monoclinic Mg$_2$MnCdS$_2$Te$_2$ (space group #8) was studied in HSE06 hybrid DFT, where its crystal density equals 3.952 g/cc, its mean nearest-neighbor separation equals 2.554 Å, its lattice parameter a equals 13.97 Å, its b lattice parameter equals 8.661 Å, its lattice constant c equals 10.20 Å and its conventional unit-cell parameter β equals 133.2 degrees.
Within MACE-MPA-0 (machine-learned potential), rhombohedral Ni$_3$Si$_4$ (space group #166) is found to have a formation energy of -0.4 eV/atom.
A neutral Ag-on-Rh antisite (site 2 of 3) in Sr2Rh4AgSn3 (space group P-4m2) (30-atom cell) was studied in WC, where its electronic DOS in a window of about ±0.4 eV centered on the Fermi energy equals 0.535 states/eV per atom.
Hf2Ni2Ga (space group P4/mbm) was studied in DFT (PBEsol), where its formation energy equals -0.6 eV/atom.
Within DFT (PBEsol), the (110) orthorhombic Ti$_2$GeSi$_3$ surface (space group #25) (6.7 Å slab) is found to have an E$_{vac}$ − E$_F$ of 4.0 eV.
the (100) tetragonal Fr$_2$NbSeBr$_5$ surface (space group #107) (7.6 Å slab) was studied in HSE06 hybrid DFT, where its E$_{vac}$ − E$_{CBM}$ equals 4.1 eV.
Within WC, tetragonal Ba$_2$SrCa (space group #99) is found to have a mean atomic volume of 49 Å³ per atom.
the (110) cubic MgTiIrAl surface (space group #216) (4.4 Å slab) was studied in HSE12, where its IP equals 4.4 eV.